Crystal	Space group	Functional	Remark	Result
Be$_{2}$Sn$_{2}$As$_{3}$P	C2	GW (G₀W₀@r²SCAN)	-	calculated minimum direct band gap 1.74 eV; quasiparticle renormalization factor Z at the VBM 0.78; CBM quasiparticle weight Z 0.79; calculated band-gap energy (incl. SOC) 1.45 eV; calculated direct band gap with SOC 1.65 eV
BaSr(CO$_{3}$)$_{2}$	C2/c	GW (G₀W₀@r²SCAN)	-	calculated minimum direct band gap 8.19 eV; quasiparticle renormalization factor Z at the VBM 0.80; CBM quasiparticle weight Z 0.87; calculated band-gap energy (incl. SOC) 8.04 eV; calculated direct band gap with SOC 8.20 eV
Ba$_{2}$UO$_{2}$(PO$_{4}$)$_{2}$	P$\bar{1}$	hybrid DFT (HSE06)	-	calculated minimum direct band gap 4.23 eV; calculated band-gap energy (incl. SOC) 3.99 eV; calculated direct band gap with SOC 4.00 eV
Sr$_{2}$Ca(AsO$_{4}$)$_{2}$	R$\bar{3}$m	hybrid DFT (HSE06)	-	calculated minimum direct band gap 6.23 eV; calculated band-gap energy (incl. SOC) 6.15 eV
PbU$_{2}$S$_{5}$	P2$_{1}$/c	hybrid DFT (HSE06)	-	calculated minimum direct band gap 1.88 eV
Ac$_{2}$NiSnO$_{6}$	P2$_{1}$/c	hybrid DFT (HSE06)	-	calculated minimum direct band gap 4.34 eV; calculated band-gap energy (incl. SOC) 4.34 eV
Ge$_{2}$Nb$_{2}$O$_{7}$	P2$_{1}$	DFT (r2SCAN)	-	calculated minimum direct band gap 2.07 eV
BaMnCoAs$_{2}$	I$\bar{4}$m2	hybrid DFT (HSE06)	-	calculated minimum direct band gap 0.72 eV
CsErGeSe$_{3}$	P2$_{1}$/m	hybrid DFT (HSE06)	4f levels left out	calculated minimum direct band gap 1.61 eV
ZnCo$_{3}$(P$_{2}$O$_{7}$)$_{2}$	P2$_{1}$/c	hybrid DFT (HSE06)	-	calculated minimum direct band gap 4.37 eV
Bi$_{2}$MgSnO$_{6}$	P2$_{1}$/c	hybrid DFT (HSE06)	-	calculated minimum direct band gap 4.17 eV; calculated band-gap energy (incl. SOC) 3.50 eV; calculated direct band gap with SOC 3.63 eV
C$_{15}$H$_{15}$FN$_{4}$O$_{2}$S$_{2}$	P$\bar{1}$	hybrid DFT (HSE06)	-	calculated minimum direct band gap 3.75 eV; calculated band-gap energy (incl. SOC) 3.71 eV
CsGdS$_{4}$	P4/nbm	hybrid DFT (HSE06)	-	calculated minimum direct band gap 2.31 eV
MgV4O8	C2	hybrid DFT (HSE06)	-	calculated minimum direct band gap 2.08 eV
Sr3Al2P4	C2/c	hybrid DFT (HSE06)	-	calculated minimum direct band gap 1.97 eV; calculated band-gap energy (incl. SOC) 1.97 eV
SmMoO$_{4}$	C2/c	hybrid DFT (HSE06)	4f levels left out	calculated minimum direct band gap 1.38 eV
PbMnNpO$_{5}$	P$\bar{1}$	hybrid DFT (HSE06)	-	calculated minimum direct band gap 2.54 eV
C$_{14}$H$_{14}$BrNO$_{2}$	Cc	hybrid DFT (HSE06)	-	calculated minimum direct band gap 5.50 eV; calculated band-gap energy (incl. SOC) 5.50 eV
C$_{16}$H$_{12}$FNO$_{5}$S	P$\bar{1}$	hybrid DFT (HSE06)	-	calculated minimum direct band gap 4.48 eV; calculated band-gap energy (incl. SOC) 4.44 eV
abhurite (Sn$_{21}$O$_{6}$(OH)$_{14}$Cl$_{16}$)	-	hybrid DFT (HSE06)	-	calculated minimum direct band gap 4.00 eV; calculated band-gap energy (incl. SOC) 3.93 eV; calculated direct band gap with SOC 3.95 eV
LiGaSi$_{2}$O$_{6}$ clinopyroxene	C2/c	hybrid DFT (HSE06)	-	calculated minimum direct band gap 6.67 eV; calculated band-gap energy (incl. SOC) 6.53 eV
Mg$_{3}$Se$_{2}$S	Immm	hybrid DFT (HSE06)	-	calculated minimum direct band gap 2.89 eV; calculated band-gap energy (incl. SOC) 2.81 eV
ordered Ge$_{0.25}$Si$_{0.75}$	P$\bar{4}$m2	hybrid DFT (HSE06)	-	calculated minimum direct band gap 1.20 eV; calculated band-gap energy (incl. SOC) 0.89 eV
LiGdYbS3	C2/m	hybrid DFT (HSE06)	-	calculated minimum direct band gap 0.64 eV